Simulation summary

## a-InGaZnO₄ with OH coverage of 6.9 nm⁻², Si atom (in C6H18N3Si; bonded to 3 N, and to O of the surface) of reacted SiH(NMe2)3 (split into C6H18N3Si (on O) and H (on Ga)), coverage 0.86 × 10¹⁴ cm⁻²
r2SCAN+rVV10 results
remark: one small patch, and a learned potential made the glass; the surface is metastable, as it has a lower form; other products may be lower
Si-N bond length (min): 1.70 Å
largest bonded Si–N distance: 1.76 Å
silicon–oxygen bond distance to the surface: 1.65 Å
Δz above the uppermost heavy atom of the adsorbate-free surface: 1.1 Å

## low-cristobalite SiO₂(101) with 4.9 single silanol groups per square nanometre, reaction O-WF5* + H2O + H2O → O-WF4(OH)* + HF + H2O (co-reactant's ligand exchange; following O-H* + WF6 → O-WF5* + HF; the grafted W is bonded to one O of the surface), slab model with a 1.63 nm² lateral cell
transition-state theory on HSE06-D3(BJ)//r2SCAN+rVV10 results
remark: r2SCAN+rVV10 missed its lab check on barriers; the products lie above the transition state
log₁₀ of the first-order rate constant for reaction from the adsorbed state, in s⁻¹, at 100 °C: -0.7
log₁₀ of the first-order rate constant for reaction from the adsorbed state, in s⁻¹, at 200 °C: 1.9
log₁₀ of the first-order rate constant for reaction from the adsorbed state, in s⁻¹, at 300 °C: 3.6
log₁₀ of the first-order rate constant for reaction from the adsorbed state, in s⁻¹, at 400 °C: 4.8